Calculations on Cd4SSeTe2 (space group #156) with r2SCAN meta-GGA yield a formation energy of -0.65 eV per atom.
Calculations on Ca<sub>6</sub>S<sub>5</sub>Te (space group C2/m, monoclinic) with r2SCAN meta-GGA yield a formation energy of -2.35 eV per atom.